First-principles data

the reaction MoCl4* → MoCl3* + Cl* on Mo(321) precovered with 7.2 CH3 per nm², 1.11 nm² cell / rev-vdW-DF2 (remark: the saddle has no imaginary mode on a rigid slab; the layer rearranges into a higher form than its reference, and a lower one may exist; the search may have missed a lower arrangement of the layer) / Mo-Cl distance in the transition state (breaking bond): 3.08 Å / net Bader charge on the adsorbate in the transition state: -1.60 e / zero-point correction to the forward barrier: -0.02 eV